Simulation summary

compound, space group, system, method, remark, result
CaMg2Cu4, I4/mcm, "(101) surface, 11.1 Å film", r2SCAN, -, density of states within about 0.2 eV of the Fermi level 0.392 states/eV per atom
VRu4Ge3, "I4/mmm, No. 139", -, r2SCAN, -, density of states within about 0.4 eV of the Fermi level 0.364 states/eV per atom; spin polarisation near the Fermi level 55.01 %; largest spin moment on one atom 0.955 μB
K2Al2O3F2, "C2/m, No. 12", "gallium substitutional on aluminum (Ga_{Al}), x_Ga = 25%", HSE06, -, lattice constant a 11.39 Å; lattice constant b 8.235 Å; lattice constant c 6.190 Å; mean distance from the doped site to its 4 nearest neighbours 1.816 Å; change in volume per atom 1.935 %
Cd6SeTe5, "P1, No. 1", "bromine substitutional on selenium (Br_{Se}), substitution level 1/4", PBEsol, -, calculated widest gap near the Fermi level 0.498 eV; calculated gap between filled and empty levels 0.000 eV
Ag2ClF2(001) surface, "Fddd, No. 70", d_slab = 9.5 Å, r²SCAN+D3(BJ)-ATM, -, calculated band gap 0.00 eV
Ba2Ir3AgSn4, "C222, No. 21", "aluminum substitutional on tin (Al_{Sn}) (site 1 of 3), substitution level 1/12", r2SCAN, -, substitution energy -0.08 eV
Fe6PtPdNi4, P4mm, -, PET-OMat-S (machine-learned potential), -, shear modulus (Hill average) 86.96 GPa; Young's modulus (Hill average) 221.2 GPa; elastic constant C11 318.0 GPa; elastic constant C12 35.40 GPa; elastic constant C13 122.9 GPa; elastic constant C33 257.4 GPa
MgLa2CBi, "P4/mmm, No. 123", -, PBEsol, doubtful, density of states within about 0.4 eV of the Fermi level 0.499 states/eV per atom